Computed values

Calculations on α-SnS in Pnma with r2SCAN+rVV10 yield a net magnetic moment μ of 0.00 μB per atom.
With DFT (r2SCAN), we obtain for Bi2NiTi4 in I4/mcm a net magnetic moment μ of 0.00 μB per atom.
With r2SCANh, we obtain for Mg4ZnSe5 in R3m a net magnetic moment μ of 0.00 μB per atom.
With DFT (r2SCAN), we obtain for B2 ruthenium monoaluminide a net magnetic moment μ of 0.00 μB per atom.
Calculations on Ba2MnO6Ti in R-3m with r2SCAN+U yield a net magnetic moment μ of 0.00 μB per atom.
With DFT (r2SCAN), we obtain for Ho4PdGa12 in Im-3m (remark: 4f moments left out) a net magnetic moment μ of 0.00 μB per atom.
Calculations on GeMn2Ru in F-43m with DFT (r2SCAN) yield a net magnetic moment μ of 0.00 μB per atom.
Calculations on Y2GaGe2 in Immm with DFT (r2SCAN) yield a net magnetic moment μ of 0.00 μB per atom.
With r2SCAN+rVV10, we obtain for CaAl2Si2-type As2BaMg2 a net magnetic moment μ of 0.00 μB per atom.
With DFT (r2SCAN), we obtain for HfO6Sn2 in P4_2/mnm a net magnetic moment μ of 0.00 μB per atom.
With r2SCAN+rVV10, we obtain for N2Sn2Th3 in C2/m a net magnetic moment μ of 0.00 μB per atom.
Calculations on nickel monohydride in Fm-3m with DFT (r2SCAN) yield a net magnetic moment μ of 0.00 μB per atom.